First-principles data

At the MACE-MPA-0 (machine-learned potential) level, Pt3Ni3Ge2Si (P-62m) shows a polycrystalline shear modulus in the Voigt-Reuss-Hill approximation of 42.14 GPa, a Hill Young's modulus E_H of 117.1 GPa, an elastic stiffness c11 of 231.8 GPa, an elastic stiffness c12 of 141.8 GPa, an elastic stiffness c13 of 159.4 GPa and an elastic stiffness c33 of 203.6 GPa.
According to PET-OMat-S (machine-learned potential), CaAgBi (F-43m) has a polycrystalline shear modulus in the Voigt-Reuss-Hill approximation of 22.16 GPa, a Hill Young's modulus E_H of 57.11 GPa, an elastic stiffness c11 of 66.30 GPa, an elastic stiffness c12 of 34.42 GPa, an elastic stiffness c44 of 27.63 GPa and a ν_H of 0.289.
At the MACE-MPA-0 (machine-learned potential) level, Zr2MoCu (P4/mmm) shows a polycrystalline shear modulus in the Voigt-Reuss-Hill approximation of 44.24 GPa, a Hill Young's modulus E_H of 118.0 GPa, an elastic stiffness c11 of 202.3 GPa, an elastic stiffness c12 of 84.64 GPa, an elastic stiffness c13 of 81.33 GPa and an elastic stiffness c33 of 167.1 GPa.
At the PET-OMat-S (machine-learned potential) level, Y3Ni2Cu (P4/mmm) shows a polycrystalline shear modulus in the Voigt-Reuss-Hill approximation of 32.40 GPa, a Hill Young's modulus E_H of 85.61 GPa, an elastic stiffness c11 of 122.7 GPa, an elastic stiffness c12 of 58.92 GPa, an elastic stiffness c13 of 57.50 GPa and an elastic stiffness c33 of 124.4 GPa.
According to SevenNet-0 (machine-learned potential), In4Bi3Se (I-42m) has a polycrystalline shear modulus in the Voigt-Reuss-Hill approximation of 7.99 GPa, a Hill Young's modulus E_H of 22.16 GPa, an elastic stiffness c11 of 41.51 GPa, an elastic stiffness c12 of 28.43 GPa, an elastic stiffness c13 of 28.04 GPa and an elastic stiffness c33 of 41.56 GPa.
At the PET-OMAD-S (machine-learned potential) level, La3Ge (I4/mmm) shows a polycrystalline shear modulus in the Voigt-Reuss-Hill approximation of 19.15 GPa, a Hill Young's modulus E_H of 50.53 GPa, an elastic stiffness c11 of 75.75 GPa, an elastic stiffness c12 of 48.55 GPa, an elastic stiffness c13 of 27.70 GPa and an elastic stiffness c33 of 66.61 GPa.
At the rVV10 level, AuTlI3Br (Cc) shows a polycrystalline shear modulus in the Voigt-Reuss-Hill approximation of 5.57 GPa, a Hill Young's modulus E_H of 15.06 GPa, a highest Gamma-point phonon wavenumber of the calculated cell of 189.8 cm⁻¹, an energy of mixing ΔE_mix (reference states: AuTlBr4 and AuTlI4, both in space group C2/m) of 1.050 meV atom⁻¹, a ν_H of 0.353 and a polycrystalline longitudinal sound velocity of 1.980 km s⁻¹.
According to PET-OMat-S (machine-learned potential), Ca2PdNiZn (Imm2) has a polycrystalline shear modulus in the Voigt-Reuss-Hill approximation of 25.45 GPa, a Hill Young's modulus E_H of 66.72 GPa, a ν_H of 0.311, a polycrystalline longitudinal sound velocity of 4.297 km s⁻¹, a shear sound speed (polycrystalline) of 2.252 km s⁻¹ and a Debye temperature from elastic wave velocities of 273.8 K.
According to HSE06, Ti3MoAl2 (P-3m1) has a polycrystalline shear modulus in the Voigt-Reuss-Hill approximation of 83.82 GPa, a Hill Young's modulus E_H of 212.6 GPa, an elastic stiffness c11 of 285.3 GPa, an elastic stiffness c12 of 109.3 GPa, an elastic stiffness c13 of 71.59 GPa and an elastic stiffness c33 of 300.4 GPa.
According to MACE-MPA-0 (machine-learned potential), Ti3RuAl3Sn2 (P-62m) has a polycrystalline shear modulus in the Voigt-Reuss-Hill approximation of 38.33 GPa, a Hill Young's modulus E_H of 102.2 GPa, an elastic stiffness c11 of 154.2 GPa, an elastic stiffness c12 of 90.66 GPa, an elastic stiffness c13 of 81.87 GPa and an elastic stiffness c33 of 115.4 GPa.
According to SevenNet-l3i5 (machine-learned potential), YCu2Zn3 (P6/mmm) has a polycrystalline shear modulus in the Voigt-Reuss-Hill approximation of 34.25 GPa, a Hill Young's modulus E_H of 91.32 GPa, an elastic stiffness c11 of 133.6 GPa, an elastic stiffness c12 of 64.99 GPa, an elastic stiffness c13 of 66.92 GPa and an elastic stiffness c33 of 158.8 GPa.
According to PET-OMAD-S (machine-learned potential), mercury(II) sulfate (Pmn21) has a polycrystalline shear modulus in the Voigt-Reuss-Hill approximation of 20.26 GPa, a Hill Young's modulus E_H of 55.07 GPa, a ν_H of 0.359, a polycrystalline longitudinal sound velocity of 3.790 km s⁻¹, a shear sound speed (polycrystalline) of 1.778 km s⁻¹ and a Debye temperature from elastic wave velocities of 254.7 K.